DFT results

Si diffusion along the Σ7 (321)[-111] symmetric tilt grain boundary in bcc W; RPBE (remark: the same calculation in r2SCAN missed its lab check); ΔE_sub of Si relative to the most stable Si state there: 0.00 eV; energy of the Si_W–V_W pair relative to the most stable Si state there: 1.58 eV; excess energy of interstitial or interstitialcy Si over the most favorable Si state there: 0.37 eV